Task: estimate the r²SCAN result for LaAgOTe (P4/nmm, #129) (elements: metals) (remark: another defect is cheaper).
Answer: lowest antisite pair formation energy 4.17 eV